r²SCAN ΔSCF on r²SCAN+rVV10 geometries run on α-cristobalite SiO2(101) with 4.9 Q³ silanols/nm², C atom (in C10H18HfNO; bonded to H, O and 2 C) of the adsorbed product of the step O-Hf(C5H5)(NMe2)2* + iPrOH → O-Hf(C5H5)(NMe2)(OiPr)* + HNMe2 (earlier: HfCp(NMe2)3 binds at O-H and loses NMe2 as HNMe2), at a coverage of 0.61/nm² (remark: its lab check passed, but had no case like this; the product may have lower forms) finished: C 1s core ionization energy (relative to the vacuum level of the surface with no adsorbate, calibrated using one experimental peak) = 291.88 eV